Simulation summary

r2SCAN+rVV10 predicts that a shorted capacitor of wurtzite Al0.67Sc0.33N (0001) between Mo(110) electrodes (8 cation planes thick, ordered alloy with zigzag chains of the rarer cation, bcc Mo strained to fit the film, abrupt single-domain model, with Al in place of the metal of the electrode's first plane at its top interface, polarized away from the top interface, at the interface that the polarization points away from) (remark: not checked against measurements; an electrode reconstructed) has an interfacial density of contacts between film Al and electrode Al atoms of 2.4 per nm², a closest-contact distance d_min from film-side Al to electrode-side Al of 2.87 Å and an avg. film-to-electrode Al–Al contact length of 2.88 Å.